DFT results

## wurtzite AlN, complex of a Si dopant on an Al site and a Zn dopant on an Al site (Si_Al–Zn_Al), global-minimum configuration found for each charge state
DFT-r2SCAN results
remark: not checked against measurements
lowest principal value of the force dipole tensor at defect charge q = +1, Fermi level at the top of the valence band (positive when it dilates the crystal): -2.1 eV
intermediate principal value of the elastic dipole tensor (positive = expansive) for charge state +1, Fermi level at the VBM: -1.3 eV
P_max(q = +1, E_F = E_VBM), largest eigenvalue of the elastic dipole tensor (positive = expansion): 2.6 eV

## diamond cubic Si, complex of substitutional Au and a H interstitial (Au_Si–H_i), global-minimum configuration found for each charge state
DFT-r2SCAN results
remark: the spin is unsure
algebraically smallest eigenvalue of P_ij, the elastic dipole tensor, in the 0 charge state (positive if the crystal expands): 0.5 eV
intermediate eigenvalue of the elastic dipole tensor in charge state 0 (positive for lattice expansion): 1.7 eV
largest principal value of the elastic dipole tensor in charge state 0 (positive for lattice expansion): 9.2 eV

## ferroelectric orthorhombic HfO2, complex of a F dopant on an O site and a La dopant on a Hf site (F_O–La_Hf), global-minimum configuration found for each charge state
DFT-HSE06 results
remark: not checked against measurements
lowest principal value of the force dipole tensor at defect charge q = -2, Fermi level at the top of the valence band (positive when it dilates the crystal): 15.9 eV
intermediate principal value of the elastic dipole tensor (positive = expansive) for charge state -2, Fermi level at the VBM: 19.2 eV
P_max(q = -2, E_F = E_VBM), largest eigenvalue of the elastic dipole tensor (positive = expansion): 32.8 eV

## cubic Y2O3 (Ia-3, no. 206), complex of a Zr dopant on an Y site and a Zr dopant on an Y site (Zr_Y–Zr_Y), global-minimum configuration found for each charge state
DFT-r2SCAN results
remark: the supercell may bias an open shell's anisotropy; not checked against measurements
lowest principal value of the force dipole tensor at defect charge q = -1, Fermi level at the top of the valence band (positive when it dilates the crystal): -8.3 eV
intermediate principal value of the elastic dipole tensor (positive = expansive) for charge state -1, Fermi level at the VBM: -5.1 eV
P_max(q = -1, E_F = E_VBM), largest eigenvalue of the elastic dipole tensor (positive = expansion): -2.0 eV

## 4H-SiC (P63mc, no. 186), complex of a vanadium dopant on a Si site and the C vacancy, global-minimum configuration found for each charge state
DFT-HSE06 results
remark: not checked against measurements
lowest principal value of the force dipole tensor at defect charge q = -1, Fermi level at the top of the valence band (positive when it dilates the crystal): -14.8 eV
intermediate principal value of the elastic dipole tensor (positive = expansive) for charge state -1, Fermi level at the VBM: 4.6 eV
P_max(q = -1, E_F = E_VBM), largest eigenvalue of the elastic dipole tensor (positive = expansion): 4.6 eV

## α-Al2O3 (R-3c, no. 167), complex of a Hf dopant on an Al site and a Zn dopant on an Al site (Hf_Al–Zn_Al), global-minimum configuration found for each charge state
DFT-HSE06 results
remark: the supercell may bias an open shell's anisotropy; not checked against measurements
lowest principal value of the force dipole tensor at defect charge q = -1, Fermi level at the top of the valence band (positive when it dilates the crystal): 20.0 eV
intermediate principal value of the elastic dipole tensor (positive = expansive) for charge state -1, Fermi level at the VBM: 30.2 eV
P_max(q = -1, E_F = E_VBM), largest eigenvalue of the elastic dipole tensor (positive = expansion): 35.2 eV

## wurtzite BeO, complex of a F dopant on an O site and the O vacancy (F_O–V_O), in the lowest-energy configuration along its migration path
DFT-HSE06 results
remark: a rival form or path lies close; not checked against measurements
lowest principal value of the force dipole tensor at defect charge q = +1, Fermi level at the top of the valence band (positive when it dilates the crystal): -2.9 eV
intermediate principal value of the elastic dipole tensor (positive = expansive) for charge state +1, Fermi level at the VBM: -1.8 eV
P_max(q = +1, E_F = E_VBM), largest eigenvalue of the elastic dipole tensor (positive = expansion): 5.4 eV

## MgO (Fm-3m), Li on Mg's site next to Li on Mg's site, in its lowest form at each charge
DD-r²SCAN results
remark: the supercell may bias an open shell's anisotropy; not checked against measurements
algebraically smallest eigenvalue of P_ij, the elastic dipole tensor, in the 0 charge state (positive if the crystal expands): -2.4 eV
intermediate eigenvalue of the elastic dipole tensor in charge state 0 (positive for lattice expansion): 0.0 eV
largest principal value of the elastic dipole tensor in charge state 0 (positive for lattice expansion): 7.6 eV